Computed values

* bare Ru(0001) versus β-Si3N4(0001) with 6.0 OH and 6.0 NH per nm², initial uptake of bis(2,4-dimethylpentadienyl)ruthenium with no inhibitor, precursor at 10 Pa: transition-state theory on r2SCAN+rVV10 (no better than guessing on published processes) (remark: this method missed its lab check on sticking probabilities; first steps on ideal surfaces, not a film's selectivity; the slab has a lower form; this approach missed its lab check on selectivity; uptake on Ru(0001) may be too high; uptake on hydroxylated Si3N4 may be too low) log10 of the uptake rate on Ru(0001) over that on hydroxylated Si3N4 (150 °C) 9.6, log10 of the uptake rate on Ru(0001) over that on hydroxylated Si3N4 (250 °C) 7.6, log10 of the uptake rate on Ru(0001) over that on hydroxylated Si3N4 (350 °C) 7.0